Computed values

[AM05] Nb3TaC2N2 (space group No. 12): average volume per atom = 10.8 Å^3/atom